Calculated properties

Compound & Symmetry & Case & Functional & Remark & Result \\
\hline
Ni9InSb2 & P4/mmm & Ga substituting for In, 1 in 4 & r2SCAN & - & D(E) averaged from about 0.4 eV below to about 0.4 eV above EF 0.651 states/eV per atom \\
rhombohedral LaNiO₃ & - & H substitutional on O (H_O), 1 in 24 & HSE06 & doubtful: the cells may differ in a second way, such as a distortion that only some of them made, so their differences needn't come from the stated change & D(E) averaged from about 0.4 eV below to about 0.4 eV above EF 0.055 states/eV per atom; largest on-site spin moment 1.483 Bohr magnetons \\
Y6SbP2Se3 & P-1 & Br substituting for P, 1 in 6 & LDA & - & D(E) averaged from about 0.4 eV below to about 0.4 eV above EF 0.377 states/eV per atom \\
tetragonal CaY₂In₉ & P4/mmm & - & r²SCAN+rVV10 & - & D(E) averaged from about 0.4 eV below to about 0.4 eV above EF 0.422 states/eV per atom \\
trigonal Zr₂Ge & P31m & - & r²SCAN+rVV10 & - & D(E) averaged from about 0.4 eV below to about 0.4 eV above EF 0.668 states/eV per atom \\
tetragonal HfTi₄N₄ & I4/m & - & HSE06 & - & D(E) averaged from about 0.4 eV below to about 0.4 eV above EF 0.362 states/eV per atom \\
rhombohedral ScIr₂Ga₄ & R3̄m & neutral Ir-on-Ga antisite defect (Ir_Ga) (10-fold site), 49-atom cell & LAK & - & D(E) averaged from about 0.4 eV below to about 0.4 eV above EF 0.372 states/eV per atom \\
tetragonal AuAg₂GeSe₄ & I4̄ & Sb substitutional on Ag (Sb_Ag) (site 2 of 2), 1 in 8 & OFR2 & - & D(E) averaged from about 0.4 eV below to about 0.4 eV above EF 0.449 states/eV per atom \\
rhombohedral TiTaV₂O₆ & R3 & - & rMS-RPBEl & doubtful: the average over energy may be far from the value at the Fermi level itself, and can even change the other way & D(E) averaged from about 0.4 eV below to about 0.4 eV above EF 0.364 states/eV per atom \\
Fe2PdMn6 & C2/m & - & r2SCAN & not the ground state; doubtful & D(E) averaged from about 0.4 eV below to about 0.4 eV above EF 0.800 states/eV per atom; spin polarization around the Fermi energy 17.53 %; largest on-site spin moment 3.911 Bohr magnetons \\
tetragonal CoSn₂ & I4/mcm & Ir substitutional on Co (Ir_Co), 1 in 8 & PBEsol & - & D(E) averaged from about 0.4 eV below to about 0.4 eV above EF 0.520 states/eV per atom \\
monoclinic Ga₂Al₃O₈ & C2/m & - & mBEEF & - & D(E) averaged from about 0.4 eV below to about 0.4 eV above EF 0.393 states/eV per atom \\
tetragonal Mg₅GaSn & P4/mmm & - & HISS & doubtful & D(E) averaged from about 0.4 eV below to about 0.4 eV above EF 0.216 states/eV per atom \\
fcc Rh & - & - & r2SCAN & - & D(E) averaged from about 0.4 eV below to about 0.4 eV above EF 1.335 states/eV per atom \\
A15 Zr₃Au & - & - & OFR2 & - & D(E) averaged from about 0.4 eV below to about 0.4 eV above EF 0.994 states/eV per atom \\
tetragonal Sr₂MgAu₄Ge₃ & P4̄m2 & neutral O interstitial (Oᵢ), 30-atom cell & r²SCAN+rVV10 & - & D(E) averaged from about 0.4 eV below to about 0.4 eV above EF 0.351 states/eV per atom \\
monoclinic Ti₃Ta₂Nb₂N₇ & Cm & neutral Ta vacancy (V_Ta) (site 1 of 2), 42-atom cell & optB88-vdW & - & D(E) averaged from about 0.4 eV below to about 0.4 eV above EF 0.453 states/eV per atom \\
tetragonal LaTi₂Rh₂ & I4/mmm & - & r²SCAN+rVV10 & - & D(E) averaged from about 0.4 eV below to about 0.4 eV above EF 0.874 states/eV per atom \\
tetragonal Ba₃Nb₂S₇ & I4/mmm & neutral Ba vacancy (V_Ba) (12-fold site), 24-atom cell & r2SCAN & doubtful: the average over energy may be far from the value at the Fermi level itself, and can even change the other way & D(E) averaged from about 0.4 eV below to about 0.4 eV above EF 0.236 states/eV per atom \\
orthorhombic Ga₅As₃Te₃ & Pmm2 & neutral Te vacancy (V_Te) (3-fold site), 66-atom cell & SOGGA & - & D(E) averaged from about 0.4 eV below to about 0.4 eV above EF 0.104 states/eV per atom \\
orthorhombic BaIrPdIn₂ & Cmme & - & r²SCAN+SOC & - & D(E) averaged from about 0.4 eV below to about 0.4 eV above EF 0.545 states/eV per atom \\
tetragonal Pd₁₂Sn₃Bi & P4/mmm & neutral Bi-on-Sn antisite defect (Bi_Sn) (site 1 of 2), 32-atom cell & r²SCAN+D3(BJ)-ATM & - & D(E) averaged from about 0.4 eV below to about 0.4 eV above EF 0.352 states/eV per atom \\
tetragonal CaTi₂Ir₃ & P4/mmm & neutral Ir interstitial (Irᵢ), 54-atom cell & HISS & doubtful & D(E) averaged from about 0.4 eV below to about 0.4 eV above EF 0.306 states/eV per atom \\
cubic YHfCo₄ & F4̄3m & Lu substitutional on Y (Lu_Y), 1 in 4 & r2SCAN & - & D(E) averaged from about 0.4 eV below to about 0.4 eV above EF 0.782 states/eV per atom; spin polarization around the Fermi energy -36.49 %; largest on-site spin moment 1.324 Bohr magnetons \\